Calculated properties

1. Ga₃PAsSb in Cm, #8: SevenNet-0 (machine-learned potential) ΔEf -0.28 eV/atom
2. sodium lanthanum chromium oxide Na₂La₂Cr₃O₁₀ in Immm, #71: r²SCAN largest local magnetic moment (spin contribution) 2.250 Bohr magnetons
3. PbFCl-type SrFI: PBE+D3(BJ) (remark: doubtful: it relaxed to a cell whose proportions differ from the given one's by over 8%) atomic volume 26.6 Å3/atom
4. AlB₇P₈ in Imm2, #44: PBE+D3(BJ) atomic volume 16.3 Å3/atom
5. LiCu₂Zn intermetallic in P4/mmm, #123: LDA atomic volume 11.3 Å3/atom
6. titanium vanadium germanide TiVGe₄ in F222, #22: PET-MAD-S 1.6 (machine-learned potential) modulus of rigidity (Hill average) 88.03 GPa, Hill-averaged Young's modulus 213.1 GPa
7. strontium hafnium lead oxide Sr₂HfPbO₆ in Pmm2, #25: HSE06@PBE calculated bandgap energy 2.32 eV
8. FeSi-type OsSi: r²SCAN calculated smallest valence-to-conduction band gap at the same k-point 0.704 eV; vs lab value: band gap = 0.34 eV (direct)
9. gallium lead silicide Ga₄PbSi in R3m, #160, +2% uniaxial strain along [0001], other dimensions held: TPSS mean density of states in a window of roughly ±0.2 eV centred on EF 0.427 states/eV per atom
10. hafnium zirconium oxide HfZr₂O₆ in C2, #5, -2% uniaxial strain along [001]: HSE06@PBE calculated bandgap energy 6.08 eV
11. vanadium cobalt nickel silicide VCoNiSi in I4̄m2, #119, at 16 GPa: CHGNet 0.3.0 (machine-learned potential) atomic volume 10.7 Å3/atom
12. ordered Mg₀.₂₅Cd₀.₅Zn₀.₂₅Se in Pm, #6: HSE06@PBE calculated bandgap energy 1.83 eV
13. AlGa₂PAs₂ in Pm, #6, -1% biaxial strain in the (001) plane: GGA-PBEsol electron effective mass 0.17 m₀
14. TiSr₂N₂Br₂ in I4/mmm, #139: SevenNet-0 (machine-learned potential) (remark: doubtful: it relaxed to a cell whose proportions differ from the given one's by over 8%) modulus of rigidity (Hill average) 21.01 GPa, Hill-averaged Young's modulus 50.49 GPa, elastic stiffness coefficient c11 140.0 GPa, elastic stiffness coefficient c12 55.16 GPa, elastic stiffness coefficient c13 12.41 GPa, elastic stiffness coefficient c33 7.10 GPa
15. rock-salt CsH in Fm-3m: HSE06@PBE calculated smallest valence-to-conduction band gap at the same k-point 3.238 eV; vs lab value: band gap = 4.4 eV (at zero pressure)
16. Zn₂SiO₄ in I4̄2d, #122, +1.5% biaxial strain in the (001) plane, other dimensions held: r²SCAN avg. NN distance rNN 1.744 angstrom, d_min(Si–first shell) 1.647 angstrom, maximum distance from Si to its first-shell neighbors 1.647 angstrom